DFT results

Formula	Space group	System	Theory	Remark	Vertical emission energy if radiative (hole capture at charge -3) [eV]	Vertical photoionization energy (hole release from charge -2) [eV]
monoclinic HfO2	P21/c	C on O's site next to interstitial H, on the O site with 4 Hf neighbours at a mean 2.20 Å, net spin 1 μB at charge -2 and 0 μB at charge -3	DFT-r2SCAN	one charge is never the lowest (negative U); the pair isn't bound at some charges; the host also self-traps holes; such energies were too low in their lab check	1.55	3.37